Simulation summary

trigonal SnGeC6 (space group No. 156) by r2SCAN (remark: without LO-TO splitting) -> top zone-centre optical mode 1133 cm^-1